Computed values

## β-Si3N4(0001) (F: 6.0 nm⁻², NH: 6.0 nm⁻²), etch step (*N)2(*NH)SiF + HF(g) + HF(g) → (*N)2SiF2···*NH2 + HF(g) (HF adding across the Si-N back bond (to *NH), with a second HF as the proton's relay), supercell cross-section 1.50 nm²
r2SCAN+rVV10 results
remark: one edge is a state of the slab's back
highest occupied level of the slab (before the step, relative to vacuum): -6.26 eV
lowest unoccupied level of the slab (before the step, relative to vacuum): -1.67 eV
highest occupied level of the slab (after the step, with any gaseous product gone, relative to vacuum): -6.47 eV